Calculated properties

a-InGaZnO₄ (low density, 5.24 g/cc), O atom (of a hydroxyl; neighbours Ga at 1.85 Å (which has 4 O), In at 2.15 Å (3 O); H at 0.998 Å; 1.0 Å from the defect) at interstitial H (charge -1; as a hydroxyl; nearest metals Ga at 2.5 Å, Zn at 2.5 Å, In at 2.7 Å, Zn at 3.0 Å and In at 3.1 Å)
functional: r2SCAN ΔSCF
remark: a learned potential made the glass; it may ionize in a larger cell; metals trap two of the electrons, and in HSE06 such forms are almost never as stable as charge +1; includes a lasting rearrangement of the glass; without the cell's charged background, about 0.2 eV higher per unit of positive charge
XPS chemical shift ΔEb of the O 1s level relative to its mean in the defect-free film: 0.76 eV

gaseous RuF2Cl, name: chlorodifluororuthenium
functional: ωB97M-V//ωB97X-D3(BJ)
ground-state multiplicity: 4